MgSb2F8, neutral missing F atom (V_F) (site 3 of 3) in a sheet, periodic cell with 33 atoms by r2SCAN (remark: doubtful) -> electron affinity χ 3.61 eV
wolframite-type gallium tantalate(010) surface in P2/c, monoclinic, d_slab = 5.6 Å by r2SCAN+rVV10 (remark: doubtful: the cells may differ in a second way, such as a distortion that only some of them made, so their differences needn't come from the stated change) -> electron affinity χ 3.52 eV
NaAsS2(001) surface in C2/c, monoclinic, d_slab = 11.0 Å by rSCAN -> electron affinity χ 3.94 eV
SrBiO2Cl(010) surface in P21/m, monoclinic, d_slab = 6.3 Å by PBEsol -> electron affinity χ 1.98 eV
ordered PtSe1.8Te0.2 in Cm, monoclinic, 2D sheet, 2 monolayers by r2SCAN+rVV10+SOC (remark: doubtful) -> electron affinity χ 4.79 eV
GaAl2N3, (010)-oriented slab, around 14 Å thick, {110} surface in the parent cubic setting, substitutional B on the outermost Al sites by r2SCAN -> electron affinity χ 3.61 eV
RhPoAt in C2/m, monoclinic, 2D sheet, 3 monolayers by TASK -> electron affinity χ 3.74 eV
PbO2 in C2/m, (001) surface, 8.4 Å film by r2SCAN+rVV10 -> electron affinity χ 7.21 eV